Calculated properties

* NaSr$_{2}$SiCl (P4mm): PET-MAD-S 1.6 (machine-learned potential) volume 42.3 Å³ per atom